With HSE06 ΔSCF, we obtain for a Si atom (bonded to 4 O at 1.62 to 1.66 Å; 2.7 Å from the defect's centre; 4.4 Å into the amorphous SiO2 from the interface) at an O vacancy (charge +2; 6.2 Å into the amorphous SiO2 from the interface) in a stack of m-HfO2(001) on a-SiO2 (remark: atoms' shifts narrowly missed their lab check; one small model of the interface; includes a wider rearrangement of the stack; atoms move off their sites; the frozen core made Si's shifts 12% too large in test molecules; not converged with the cell's size) an EB(Si 2p, with defect) − EB(Si 2p, same atom without defect) of 0.83 eV. With HSE06 ΔSCF, we obtain for a Si atom (bonded to 1 O at 1.68 Å, 1 Ge at 2.40 Å and 1 Si at 2.41 Å; 1.4 Å from the defect's centre; 0.6 Å into the Si0.5Ge0.5 from the interface) at an O vacancy (charge 0; 0.2 Å into the Si0.5Ge0.5 from the interface) in a stack of SiO2 on Si0.5Ge0.5(001) strained to Si (remark: atoms' shifts narrowly missed their lab check; one small model of the interface; the alloy is an ordered stand-in; the frozen core made Si's shifts 12% too large in test molecules) an EB(Si 2p, with defect) − EB(Si 2p, same atom without defect) of -0.66 eV. Calculations on a Si atom (bonded to 1 H at 1.44 Å and 3 O at 1.59 to 1.60 Å; bonded to the added H; 1.9 Å into the amorphous SiO2 from the interface) at an N vacancy with added 2 H (charge 0; spin moment 1 μB; 0.3 Å into the amorphous SiO2 from the interface) in a stack of SiO2 on GaN(1-100) with PBEsol ΔSCF on HSE06 geometries (remark: atoms' shifts narrowly missed their lab check; one small model of the interface; the mean of any spin-split line; atoms move off their sites; a lower structure may be missing; the frozen core made Si's shifts 12% too large in test molecules) yield a Si 2p chemical shift from the average binding energy in the bulk-like region of the amorphous SiO2 in the absence of the defect of -0.89 eV. Calculations on a Si atom (bonded to 2 O at 1.62 to 1.84 Å and 2 C at 1.85 to 1.87 Å; 1.9 Å from the defect's centre; 0.7 Å into the 4H-SiC from the interface) at a C vacancy (charge +2; 0.8 Å into the 4H-SiC from the interface) in a stack of SiO2-covered 4H-SiC(11-20) with PBEsol ΔSCF on HSE06 geometries (remark: atoms' shifts narrowly missed their lab check; one small model of the interface; atoms move off their sites; the frozen core made Si's shifts 12% too large in test molecules) yield a Si 2p CLS vs. the mean BE inside defect-free 4H-SiC of 2.59 eV, an initial-state contribution to the Si 2p core-level shift relative to the mean line position inside defect-free 4H-SiC of 2.17 eV and a final-state contribution to the Si 2p core-level shift relative to the mean line inside defect-free 4H-SiC of 0.42 eV.